Computed values

thermal ALD of TiN on N/Ti-terminated TiN(100) from Ti(N(CH3)2)2Cl2, then H2, then NH3, doses: 10 Pa for 2 s then 100 Pa for 10 s then 100 Pa for 10 s, with 5 s purges by a mean-field microkinetic model on RPBE//rev-vdW-DF2 (worse than guessing on published processes) (remark: this model missed its lab check; the model lacks some of a nitride's states, so a lack of growth may be false; growth from the precursor alone may be false; the model has no sink for the precursor's carbon, so any that stays limits growth; no growth of TiN; that may be false, as this functional puts deposition too far uphill) => net per-cycle N growth at 100 °C 0.00 atoms/nm², net per-cycle Ti growth at 100 °C 0.00 atoms/nm², net per-cycle N growth at 200 °C 0.00 atoms/nm², net per-cycle Ti growth at 200 °C 0.00 atoms/nm², net per-cycle N growth at 300 °C 0.00 atoms/nm², net per-cycle Ti growth at 300 °C 0.00 atoms/nm²